orthorhombic Sc4As3Sb in Cmmm, No. 65 was studied in r2SCAN, where its bulk modulus B equals 85 GPa.
Within r2SCAN, hexagonal CuSn in P6/mmm, No. 191 is found to have a density of states within about 0.2 eV of the Fermi energy of 0.388 states/eV per atom, a free-carrier plasma energy averaged over all directions of 6.274 eV, a basal-plane Drude plasma energy ħω_p of 6.305 eV, a free-carrier plasma energy in the c direction of 6.211 eV, an orientation-averaged ρλ product of 11.86 10⁻¹⁶ Ω m² and a bulk resistivity × MFP, basal plane of 11.71 10⁻¹⁶ Ω m².
orthorhombic Al6Ga3ZrHf2 in Fmmm, No. 69 (+1.6% biaxial strain in the (001) plane) was studied in optB88-vdW, where its density of states within about 0.4 eV of the Fermi energy equals 0.321 states/eV per atom.
Within r2SCAN, tetragonal In2CuPdAu2 in P-4m2, No. 115 is found to have a cell volume per atom of 20 Å³ per atom.
monoclinic Ga3Cd3As3SeS2 in Cm, No. 8 was studied in HSE06, where its computed Eg equals 1.2 eV.
trigonal Ca3SeTe2 in P-3m1, No. 164 was studied in PBE0, where its computed Eg equals 3.0 eV.
In4Ga2NPSb4 in Pmm2 was studied in HSE06, where its density of states within about 0.4 eV of the Fermi energy equals 0.100 states/eV per atom.
rhombohedral ZnRb4Sb2 in R-3m, No. 166 was studied in B1WC, where its computed minimum direct band gap equals 1.669 eV.